DFT results

Q: What does HSE06 hybrid DFT give for interstitial O near the a-HfO2/a-Al2O3 interface (1.5 Å into the amorphous Al2O3 from interface 1, bonded to 2 O at charge +2, bonded to 2 Al + 1 Hf at charge -2) (remark: one site in one model)?
A: The net spin moment (charge state 0) is 0.00 μB, the length of the O atom's shortest bond, to O (charge state 0) is 1.423 Å and the intrinsic atomic orbital (IAO) charge of the O atom (charge state 0) is -0.43 e.